Calculations on the reaction Ni(tmeda)Cl* + Al(C2H5)3Cl* → Ni(tmeda)(C2H5)Cl* + Al(C2H5)2Cl* on Al-terminated Ni2Al3(10-11) (tmeda: tetramethylethylenediamine) with rev-vdW-DF2 (remark: this method puts whole depositions too far uphill; a bond is so stretched that an adsorbate may be little more than its pieces; a pose with a barely broken bond is lower) yield a reaction energy (each species adsorbed separately) of 0.97 eV.
With r2SCAN+rVV10//rev-vdW-DF2, we obtain for the reaction Al(C2H5)3F* → Al(C2H5)2F* + C2H5* on Al-terminated D023-ZrAl3(110) (remark: this method puts whole depositions too far uphill) a reaction energy (each species adsorbed separately) of -0.47 eV.
With RPBE//r2SCAN+rVV10, we obtain for the etch step (*Ge)(*GeH)2Ge• + Cl2(g) → (*Ge)(*GeH)2GeCl + Cl(g) (the dangling bond taking Cl from Cl2) on H-Ge(110) surface with each top Ge atom singly terminated (1.36 nm² supercell) (remark: not checked against measurements; other bonds change too; without the halogen atom's spin-orbit coupling) a reaction energy (from the separated reactants to the separated products) of -0.74 eV and a reaction energy (from the separated reactants to the adsorbed products, before desorption) of -2.13 eV.
Calculations on the reaction La-O + NH3 → La-NH2 + H-O of one molecule with one La-O bond in amorphous La2Si2O7 network (attack on the La of an LaO7 unit at one 2.36 Å bond chosen for a low saddle point, leaving O shared by 3 La at 109° and 110° to that bond) with rev-vdW-DF2 on r2SCAN+rVV10 geometries (remark: the same calculation in r2SCAN+rVV10 missed its lab check on reaction energies; a learned potential made the glass; other bonds change too; the search is unsure in glasses with a metal; the attacked bond doesn't fully break) yield a reaction energy (from the free gas and the empty glass, negative if favourable) of -0.31 eV.
Calculations on the reaction HCOOH* → HCO* + OH* on Mo(110) precovered with 2.3 (Cp) per nm² (1.75 nm² cell) with RPBE//rev-vdW-DF2 (remark: not checked against measurements) yield a reaction energy (each species adsorbed separately) of -1.12 eV.
Calculations on the reaction O-H* + AlCl3 → O-AlCl2* + HCl (first ligand exchange) on hydroxylated α-Al2O3(0001), with 5.1 terminal OH and 5.1 bridging OH per nm² (1.37 nm² surface cell) with r2SCAN+rVV10 (remark: not checked against measurements) yield a reaction energy (from the separated reactants to the separated products) of -1.49 eV.
With rev-vdW-DF2 on r2SCAN+rVV10 geometries, we obtain for the reaction Si-O + HBr → Si-Br + H-O of one molecule with one Si-O bond in amorphous silicon oxycarbide with 9% C and no H (modelled as Si42C10O64) (at one 1.68 Å bond picked for a low transition state, with the attacked Si bonded to 3 O and 1 C, and the leaving O to 2 Si at an angle of 125° to the bond) (remark: the same calculation in r2SCAN+rVV10 missed its lab check on reaction energies; the glass is a bond-switching model) a reaction energy (from the free gas and the empty glass, negative if favourable) of -0.64 eV.
Calculations on the reaction Al(dmap)I* → AlI* + dmap* on Al/Cu-terminated η2-CuAl(001) (axes b < c < a) (dmap: 1-dimethylamino-2-propoxide) with RPBE//rev-vdW-DF2 (remark: this method puts whole depositions too far uphill) yield a reaction energy (each species adsorbed separately) of 0.54 eV.
With rev-vdW-DF2 on r2SCAN+rVV10 geometries, we obtain for the reaction Se-Se + HCl → Se-Cl + H-Se of one molecule with one Se-Se bond in amorphous As2Se3 network (at one 2.35 Å bond picked for a low transition state and for a low product, with the attacked Se bonded to 1 Se and 1 As, and the leaving Se to 1 Se and 1 As at an angle of 92° to the bond) (remark: the same calculation in r2SCAN+rVV10 missed its lab check on reaction energies; a learned potential made the glass) a reaction energy (from the free gas and the empty glass, negative if favourable) of 0.14 eV.
With r2SCAN+rVV10//rev-vdW-DF2, we obtain for the reaction Al(acac)I* → Al(acac)* + I* on Al-terminated NiAl(100) (acac: acetylacetonate) (remark: this method puts whole depositions too far uphill) a reaction energy (each species adsorbed separately) of 0.32 eV.
With r2SCAN+rVV10//rev-vdW-DF2, we obtain for the reaction Ti(CH3CH(CH2)O)(CH3CH(CH3)O)3* → Ti(CH3CH(CH3)O)3* + CH3CH(CH2)O* on Si/Ti-terminated Ti5Si3(0001) (remark: this method puts whole depositions too far uphill; run without spin, with rev-vdW-DF2's change with spin added; the program warned about an electronic state) a reaction energy (each species adsorbed separately) of -1.04 eV.
With r2SCAN on r2SCAN+rVV10 geometries, we obtain for the reaction Ca-O + HF → Ca-F + H-O of one molecule with one Ca-O bond in amorphous CaMgSi2O6 network (average of 3 typical bonds) (remark: the same calculation in r2SCAN+rVV10 missed its lab check on reaction energies; a learned potential made the glass; the search is unsure in glasses with a metal; many such bonds gave no path; at some sites the attacked bond doesn't fully break; at some sites it includes a lasting rearrangement of the glass) a reaction energy (from the free gas and the empty glass, negative if favourable) of -0.02 eV.
Calculations on the reaction AlI2* → AlI* + I* on Al/Cu-terminated θ-CuAl2(101) with optB88-vdW//rev-vdW-DF2 (remark: this method puts whole depositions too far uphill) yield a reaction energy (each species adsorbed separately) of -0.15 eV.
With r2SCAN+rVV10, we obtain for the reaction Si-O + CH3OH → Si-OCH3 + H-O of one molecule with one Si-O bond in amorphous HfSiO4 network (attack on Si in one SiO4 unit, breaking a representative 1.63 Å bond to the O that bridges 1 Si and 1 Hf at 137°) (remark: this method missed its lab check on reaction energies; a learned potential made the glass; other bonds change too; the search is unsure in glasses with a metal; the attacked bond doesn't fully break) a reaction energy (from the free gas and the empty glass, negative if favourable) of 0.76 eV.
With r2SCAN+rVV10//rev-vdW-DF2, we obtain for the elementary step SiHBr3* → SiHBr2* + Br* on the Si-terminated ZrSi2(021) surface, axes c < a < b (remark: not checked against measurements) a reaction energy (each species adsorbed separately) of -1.90 eV.
Calculations on N2O(ads) → NO(ads) + N(ads) on Ru(0001) with 0.6 nm⁻² of preadsorbed para-cymene (1.59 nm² cell, cymene: p-cymene) with RPBE//rev-vdW-DF2 (remark: not checked against measurements) yield a reaction energy (each species adsorbed separately) of -2.29 eV.
Calculations on the etch step (*P)2(*PH)InBr → the surface without it + InBr(g) (InBr leaving; once the site has reacted with 1 HBr) on clean InP(110) (surface unit cell of 1.47 nm²) with r2SCAN+rVV10 (remark: not checked against measurements) yield a reaction energy (to the separated products) of 2.98 eV.
Calculations on CH3OH* → CH3* + OH* on Rh(111) precovered with 11.9 O atoms/nm² (1.01 nm² surface supercell) with rev-vdW-DF2 (remark: not checked against measurements) yield a reaction energy (each species adsorbed separately) of 1.00 eV.
Calculations on the etch step (*Si)SiF3 + Br2(g) → *SiBr + SiBrF3(g) (Br2 breaking the last Si-Si back bond; once the site has reacted with 2 F2) on (100) silicon with a 2×1 dimer reconstruction and every dimer atom singly F-terminated (1.18 nm² supercell) with r2SCAN+rVV10 (remark: not checked against measurements; may include the relief of strain in an etched pit) yield a reaction energy (from the separated reactants to the separated products) of -2.28 eV.
With rev-vdW-DF2 on r2SCAN+rVV10 geometries, we obtain for the reaction Si-O + CH3OH → Si-OCH3 + H-O of one molecule with one Si-O bond in amorphous organosilica (SiCOH) with a quarter of its siloxane linkages replaced by Si-CH2-Si (represented by Si32C16O48H32) (for one representative 1.62 Å Si–O bond, attacked Si coordinated by 4 O, leaving O by 2 Si, Si–O–Si angle 128°) (remark: the same calculation in r2SCAN+rVV10 missed its lab check on reaction energies; the glass is a bond-switching model) a reaction energy (from the free gas and the empty glass, negative if favourable) of 0.99 eV.
With PBE0-D3(BJ) on r2SCAN+rVV10 geometries, we obtain for the reaction Al-O + HF → Al-F + H-O of one molecule with one Al-O bond in amorphous MgAl2O4 network (for a representative 1.74 Å bond between the Al under attack (bound to 4 O) and the leaving-group O (bound to 2 Al and 1 Mg, at 94° and 122° to the bond)) (remark: the same calculation in r2SCAN+rVV10 missed its lab check on reaction energies; a learned potential made the glass; other bonds change too; the search is unsure in glasses with a metal; the molecule falls apart with no barrier; the attacked bond doesn't fully break; includes a lasting rearrangement of the glass) a reaction energy (from the free gas and the empty glass, negative if favourable) of -0.24 eV.
With rev-vdW-DF2//r2SCAN+rVV10, we obtain for the ligand transfer F* + AlH(CH3)2 → H* + AlF(CH3)2, which hands H to a top Li atom (originally bonded to 5 F) on (100) facet of LiF (surface unit cell of 1.18 nm²) (remark: not checked against measurements; the ligand ends on another atom) a reaction energy (from the separated reactants to the separated products) of 0.67 eV.
Calculations on the formation of SiH2CH3* and H* from SiH3CH3* on the Ni/Si-terminated NiSi(111) slab with PF3 preadsorbed at a surface density of 2.6 nm⁻² (1.16 nm² surface supercell) with r2SCAN+rVV10//rev-vdW-DF2 (remark: not checked against measurements; the layer rearranges into a higher form than its reference, and a lower one may exist) yield a reaction energy (each species adsorbed separately) of -1.23 eV.
Calculations on the reaction O-AlMe(OiPr)* + H2O → O-AlMe(OH)* + iPrOH (co-reactant's ligand exchange; following O-H* + AlMe2(OiPr) → O-AlMe(OiPr)* + CH4; the grafted Al is bonded to one O and one OH of the surface) on OH-terminated α-cristobalite SiO2(101) with 4.9 OH nm⁻² as single silanols (1.63 nm² surface cell) with HSE06-D3(BJ)//r2SCAN+rVV10 with a ωB97M-V cluster correction (remark: not checked against measurements) yield a reaction energy (from the separated reactants to the separated products) of 0.54 eV, a reaction energy (from the separated reactants to the adsorbed products, before desorption) of -0.70 eV and a desorption energy of the gaseous product of 1.24 eV.
With r2SCAN+rVV10//rev-vdW-DF2, we obtain for the Langmuir–Hinshelwood reaction between Al(N(CH3)2)2* and RuCl4* yielding Al(N(CH3)2)2Cl* and RuCl3* on the Al/Ru-terminated RuAl(110) slab (remark: this method puts whole depositions too far uphill; the slab's lower magnetic state isn't used) a reaction energy (each species adsorbed separately) of -0.16 eV.
With r2SCAN+rVV10, we obtain for the etch step (*Ge)2(*SiCl)GeCl → the surface without it + GeCl2(g) (GeCl2 leaving, with its neighbour's Cl; once the site has reacted with 1 Cl2) on unpassivated Si0.5Ge0.5(100), p(2×2) buckled-dimer reconstruction (1.22 nm² supercell) (remark: not checked against measurements; one random arrangement of the alloy; other bonds change too) a reaction energy (to the separated products, at the best site found) of 4.62 eV.
Calculations on the elementary step cyclo[C(CH2O)CHCHCHCH]* → cyclo[C(CH2)CHCHCHCH]* + O* on the Ir(100) surface with RPBE//rev-vdW-DF2 (remark: not checked against measurements) yield a reaction energy (each species adsorbed separately) of -0.31 eV.
With optB88-vdW//rev-vdW-DF2, we obtain for the reaction CHCNH* → CCNH* + H* on Pt(111) (remark: not checked against measurements) a reaction energy (each species adsorbed separately) of 0.24 eV.
Calculations on the reaction O-H* + BCl3 → O-BCl2* + HCl (first ligand exchange) on ZnO(0001) (wurtzite, hydroxylated, 5.6 bridging OH per nm²) (1.08 nm² surface cell) with HSE06-D3(BJ)//r2SCAN+rVV10 (remark: not checked against measurements; other bonds change too; the polar slab has an unscreened field) yield a reaction energy (from the separated reactants to the separated products) of -1.57 eV, a reaction energy (from the separated reactants to the adsorbed products, before desorption) of -2.05 eV and a desorption energy of the gaseous product of 0.48 eV.
With PBE0-D3(BJ) on r2SCAN+rVV10 geometries, we obtain for the reaction Si-CH3 + HBr → Si-Br + CH4 of one molecule with one Si-CH3 bond in hydrogenated amorphous silicon carbide (SiC:H) with 42% H (modelled as Si40C44H60) (lowest found in a search over such bonds) (remark: the same calculation in r2SCAN+rVV10 missed its lab check on reaction energies; the glass is a bond-switching model) a reaction energy (from the free gas and the empty glass, with the by-product removed to the gas, negative if favourable) of -1.37 eV.
With RPBE//r2SCAN+rVV10, we obtain for the reaction ZrCp(NMe2)3 → Zr(C5H5)(NMe2)2* + NMe2* (dissociative adsorption) on bare HfO2(-111) in the monoclinic phase (surface cell area 1.31 nm²) (remark: not checked against measurements) a reaction energy (from the separated reactants to the product) of 0.51 eV.
Calculations on Hf(NH3)I3* → HfI3* + NH3* on Hf/N-terminated HfN(100) with rev-vdW-DF2 (remark: this method puts whole depositions too far uphill) yield a reaction energy (each species adsorbed separately) of 0.03 eV.